DFT results

Crystal	Space group	Theory	Remark	ΔH_mix relative to Ag3PO4 (R3c) and Ag3AsO4 (R3c) [meV/atom]
Ag6AsPO8	R3	HSE12s	doubtful: it includes the strain energy of another functional's geometry	2.864